rev-vdW-DF2 predicts that WCl3 adsorbed on W(110) (remark: some starts fell apart, so it may be short-lived) has a shortest adsorbate-surface W-W bond length of 2.54 Å, a shortest Cl-W distance (adsorbate Cl, surface W) of 2.44 Å and a longest W-Cl bond length in the adsorbate of 2.43 Å.